Calculated properties

When the aqueous cleavage of the Si-O bond of Si-OH at a corner of the cube Si8O12, whose other corners bear H (a cluster model of SiO2) by HF (3 further explicit waters, etchant at 1 mol/L, associative path) is calculated with PBE0-D3(BJ)/SMD//B3LYP-D4 (remark: this method missed its lab check), the activation free energy at 25 °C (largest rise from the reactants or any earlier minimum) is 53.0 kJ mol⁻¹ and the log10(k$_{Eyring}$/s⁻¹) per bond at 25 °C with 1 mol/L etchant is 3.5. We ran r2SCAN+rVV10 on t-ZrO$_2$ (space group P42/nmc) with 6.25% Al on cation sites, 1.56% compensating V_O and 3.12% uncompensated V_O, each per O site (stress-free, one quasi-random Zr30Al2O61 cell) (remark: this method missed its lab check) and found that its mean static dielectric constant at fixed strain is 39.3, its ε$_{min}$^S (static, smallest principal value) is 20.4, its middle eigenvalue of the static dielectric tensor at fixed strain is 45.1 and its highest principal component of the static clamped-strain permittivity is 52.4. When a Ti atom (in C9H21O3Ti; bonded to 3 O, and to N of the surface) of the adsorbed product of the step N-H* + Ti(OiPr)4 → N-Ti(OiPr)3* + iPrOH on β-Si3N4(0001) with 6.0 NH2 and 6.0 NH per nm² (coverage 0.67 per nm²) is calculated with r2SCAN ΔSCF on r2SCAN+rVV10 geometries (remark: not checked against measurements; the product may have lower forms; less sure, as electrons probably drifted into a level that the hole pulls down; less sure for a transition metal in a compound), the core-level Ti 2p3/2 binding-energy shift (relative to Ti bonded to 4 O in gaseous Ti(OiPr)4) is -1.39 eV and the final-state (screening) part of the Ti 2p3/2 shift (relative to Ti bonded to 4 O in gaseous Ti(OiPr)4) is -1.09 eV. We ran r2SCAN+rVV10 on one Ta atom on free-standing monolayer 1T-ZrS2 with one S vacancy in the upper face (where it lands from below) (remark: this method missed its lab check) and found that its atom height above the monolayer mid-plane is -1.98 Å. When one W atom on free-standing pristine monolayer 1H-MoSe2 (at the transition state for passing through) is calculated with r2SCAN+rVV10 (remark: the top is a crossing of two electronic states), the normal distance to the central plane of the 2D layer is 2.91 Å, the Bader charge on the W atom is 0.70 e, the μ_W (Hirshfeld) is 2.83 μ_B, the total spin moment of the cell is 4 μ_B, the minimum W–Se separation is 2.37 Å and the minimum W–Mo separation is 2.91 Å. We ran RPBE//r2SCAN+rVV10 on F-adsorbed Al(110) (θ = 4.4 F/nm², initially adsorbate-free surface) (0.90 nm² cell) (remark: a rebuilt layer, which a real surface needn't reach; r2SCAN+rVV10 missed its lab check on level shifts) and found that its work function Φ is 4.80 eV and its change in surface work function compared with the surface before modification is 0.78 eV. We ran LDA on Mg-substituted polar orthorhombic Hf$_{0.5}$Zr$_{0.5}$O$_2$ with Mg on 3.12% of cation sites and 1.56% of the O sites vacant to compensate it ((001) film at -2% biaxial strain, one quasi-random Zr16Hf15MgO63 cell, uniform polarization reversal with the polar and spacer layers swapping roles) (remark: not checked against measurements) and found that its energy barrier to polarisation reversal, ΔE$_b$ is 55.4 meV per formula unit, its E$_{reversed}$ − E$_{initial}$ (dopants fixed in place) is 26.7 meV per formula unit and its switched charge density along c divided by two (P$_s$) is 57.4 μC/cm2. When the reaction H* + H* → H2(g) (recombinative desorption) at neighbouring atoms of two dimers in one row (Si-H and Si-H) on Si$_{0.75}$Ge$_{0.25}$(001) 2×1 surface under H coverage (2.41 nm² cell) is calculated with ωB97M-V//r2SCAN+rVV10 (remark: not checked against measurements; one random arrangement of the alloy), the energy change of reaction, final state = separated products is 2.73 eV, the reaction energy ΔE before by-product desorption, products adsorbed is 2.69 eV and the ΔE$_{des}$ of the gaseous product is 0.05 eV. When the reaction NH2* + H* → NH3(g) (recombinative desorption) at two neighbouring top atoms (Ga-NH2 and Ga-H) on H/In$_{0.25}$Ga$_{0.75}$N(0001), with the reaction site excluded from the H coverage (H on three top atoms in four, 1.11 nm² cell) is calculated with r2SCAN+rVV10 (remark: one random arrangement of the alloy), the change in activation barrier due to zero-point energy is -0.06 eV and the change in zero-point energy on reaction to the separated products is -0.01 eV. When the neutral complex [OsO$_4$] in water (tetrahedral, singlet) is calculated with ωB97M-V/SMD//B3LYP-D4 with 12 explicit outer waters (remark: a relaxation didn't converge), the mean net charge of the outer water shell from IAO population analysis is 0.00 e. We ran r²SCAN on a Zn atom (bonded to 4 O; 3.50 Å from the defect) at an O vacancy holding one H (charge +1; as H on metal; the missing O was bonded to 4 In; nearest metals In at 1.9 Å, In at 2.2 Å, In at 2.5 Å, Zn at 2.9 Å and In at 2.9 Å) in a-In-Zn-O (cation ratio In:Zn = 1:2) (remark: such values missed their lab check; a learned potential made the glass) and found that its ⁶⁷Zn C_Q is -14.9 MHz and its asymmetry η$_Q$ of the quadrupole coupling tensor is 0.86. When gaseous V(NMe2)4 (name: tetrakis(dimethylamido)vanadium) is calculated with B2GP-PLYP-D3(BJ)//ωB97X-D3(BJ) (remark: not checked against measurements; spin-contaminated), the VDE of the anion is 0.62 eV. When the gas-phase dissociation CF2Br2⁻ → CF2Br + Br⁻ is calculated with ωB97M-V//ωB97X-D3(BJ) (remark: not checked against measurements), the energy change on dissociation at 0 K is 0.63 eV. When t-phase HfO$_2$ (P42/nmc) with 3.12% Mg (cation-site basis) and 1.56% compensating O vacancies (O-site basis) (clamped to the polar phase's (001) plane at +1% biaxial strain, in its own lowest orientation, one quasi-random Hf31MgO63 cell) is calculated with HSE06 on r2SCAN+rVV10 geometries (remark: not checked against measurements; the tetragonal cell is distorted, and is tetragonal only on average), the energy of the highest filled state with respect to the polar Pca2_1 film's, with the anions as the alignment reference is 0.01 eV and the conduction-band-minimum shift from the polar Pca21 film's value, anion-aligned is 0.42 eV. When S$_\text{O}$ in bixbyite In$_2$O$_3$ (space group Ia$\bar{3}$, #206) (neutral, 1e20 defects/cm³, 300 K, relaxation-time approximation) is calculated with HSE06 (partly with r2SCAN force constants) + T-matrix and Boltzmann transport (remark: the same calculation in r2SCAN missed its lab check), the frequency at which the cumulative κ$_L$ reaches 50% of its total is 1.4 THz and the MFP below which phonons contribute 50% of the lattice thermal conductivity is 120 nm. We ran a mean-field microkinetic model on optB88-vdW//rev-vdW-DF2 (worse than guessing on published processes) on thermal-mode ALD Mo on Mo(110) (precursor: Mo(C$_6$H$_6$)(CO)$_3$, co-reactant: H$_2$O$_2$) (doses: 10 Pa for 2 s then 100 Pa for 10 s, with 5 s purges) (remark: this model missed its lab check; the model has no sink for the precursor's carbon, so any that stays limits growth; saturation is unsure, as dense layers rebuild the surface; no growth of Mo, with solid MoO2 favoured; that may be false, as this functional puts deposition too far uphill; the lack of growth may be false, as a ligand can't leave in the model) and found that its net Mo growth per cycle at 100 °C is 0.00 atoms/nm² and its net Mo growth per cycle at 200 °C is 0.00 atoms/nm². When the reaction Cu(acac)2* → Cu(CH3C(O)CHC(CH2)O)(acac)* + H* on Al-terminated θ-CuAl2(001) precovered with 3.8 CH3 per nm² (1.83 nm² cell, acac: acetylacetonate) is calculated with optB88-vdW//rev-vdW-DF2 (remark: the same calculation in rev-vdW-DF2 missed its lab check on clean surfaces' barriers; the surface itself rearranges; the search may have missed a lower arrangement of the layer; the clean surface's value is doubtful), the transition-state destabilization relative to the clean surface, both energies referenced to the gas (positive = less stable) is -0.08 eV. We ran PBEsol ΔSCF on r2SCAN+rVV10 geometries on a C atom (in C9H24HfN3; bonded to 2 H, N and C; one of 3 alike) of the adsorbed product of the step O-H* + Hf(NEtMe)4 → O-Hf(NEtMe)3* + HNEtMe on α-Al$_2$O$_3$ (0001) (hydroxylated, bridging OH: 15.3 nm⁻²) (coverage 0.73 per nm²) (remark: not checked against measurements; the product may have lower forms) and found that its C 1s binding energy shift relative to C bonded to 2 H, N and C in gas-phase Hf(NEtMe)4 is -1.54 eV. When As$_\text{O}$ in tetragonal BaTiO$_3$ (on the 1b site with 2 Ti neighbours at a mean 2.05 Å) is calculated with r2SCAN with HSE06 band edges (remark: the perfect host is probably unstable at 0 K; a charge may not be stable; this method missed its lab check on levels), the ZPL (h⁺ capture at q = -1) is 2.36 eV, the reorganization energy for hole capture by the q = -1 defect is 0.68 eV, the avg. phonon energy (h⁺ capture at q = -1) is 61 meV, the S (Huang–Rhys, lower bound) for h⁺ capture at q = -1 is 11.1, the classical barrier height E$_b$ for nonradiative h⁺ capture at q = -1 is 1.04 eV and the PL FWHM (300 K, hole capture, initial charge -1) is 0.53 eV. We ran optB88-vdW//rev-vdW-DF2 on the F-transfer step from adsorbed Al(CH$_3$)F$_2$ to the Rh(211) surface, Al(CH$_3$)F$_2$* → Al(CH$_3$)F* + F* (remark: this method puts whole depositions too far uphill) and found that its reaction energy with each species adsorbed separately is 0.77 eV. When Cu_Ga substitutional defect at a 90° Shockley partial with Ga core in GaAs (space group F$\bar{4}$3m, #216) (Burgers vector 1/6⟨112⟩, line along ⟨110⟩, glide plane (111), core structure: glide set, with the double-period reconstruction, one defect per 16.0 Å of line) is calculated with HSE06 on r2SCAN geometries (remark: not checked against measurements), the stable q (core site, E$_F$ − E$_V$ = E$_g$/2) is 0.00 e, the thermodynamically stable defect charge state in bulk, midgap Fermi level is -2 e, the core-site defect level (+2/0) above bulk E$_v$ is 0.60 eV, the (0/-1) transition level above the bulk valence band maximum for the defect in bulk material is 0.12 eV and the (-1/-2) transition level above the bulk valence band maximum for the defect in bulk material is 0.49 eV. We ran a collision-limit estimate on ωB97M(2)//PBE0-D3(BJ) on the gas-phase reaction Ni(PF3)3 → Ni(PF3)2 + PF3 (remark: not checked against measurements) and found that its upper-bound log10 k(p→∞) at 200 °C, with k in s⁻¹ is -0.9, its upper-bound log10 k(p→∞) at 300 °C, with k in s⁻¹ is 2.4 and its upper-bound log10 k(p→∞) at 400 °C, with k in s⁻¹ is 4.7. When gaseous PHEt (name: ethylhydridophosphorus) is calculated with binary-encounter-Bethe (BEB) theory on Hartree-Fock orbitals with an ωB97M-V threshold (remark: not checked against measurements), the peak total electron-impact ionisation cross-section is 9.64 Å² and the E(σ$_{max}$) for electron-impact ionization is 66 eV. We ran scalar-relativistic r2SCAN on an isolated pair of neutral Ne and V atoms (lowest electronic state found, spin-unrestricted) and found that its expectation value of the total spin-squared operator S² at r = 0.9 Å is 0.76, its expectation value of the total spin-squared operator S² at r = 1 Å is 0.76, its expectation value of the total spin-squared operator S² at r = 1.1 Å is 3.79, its expectation value of the total spin-squared operator S² at r = 1.2 Å is 3.80, its expectation value of the total spin-squared operator S² at r = 1.3 Å is 8.75 and its expectation value of the total spin-squared operator S² at r = 1.4 Å is 8.75.